{"formula": "Al5PdFe3Li", "sg": "R3m", "xc": "PBEsol", "calculated band gap [eV]": 0.00}
{"formula": "C2SO4F4", "sg": "P2_1/c", "xc": "HSE06", "calculated band gap [eV]": 8.48}